Simulation summary

## C_O accompanied by added F near the interface of an a-SiO2 layer on a-InGaZnO4 (model #2), 6.6 angstroms inside the InGaZnO4 (amorphous) from interface 1
r²SCAN results
remark: one site in one model; shallow levels aren't counted; includes a wider rearrangement of the stack
thermodynamically stable charge state for all Fermi levels in the gap of amorphous InGaZnO4: 3 e